Calculated properties

When Zr$_{3}$VMo$_{2}$Ge$_{4}$ (#38) is calculated with LAK (remark: doubtful: it includes the strain energy of another functional's geometry), the mixing energy relative to V$_{2}$MoGe$_{2}$ and Zr$_{2}$MoGe$_{2}$ in the P4/mbm structure is 39.35 meV atom⁻¹.
We ran LAK on ZrV3Mo2Ge4 (Amm2) (remark: doubtful: it includes the strain energy of another functional's geometry) and found that its mixing energy relative to V$_{2}$MoGe$_{2}$ and Zr$_{2}$MoGe$_{2}$ in the P4/mbm structure is 50.83 meV atom⁻¹.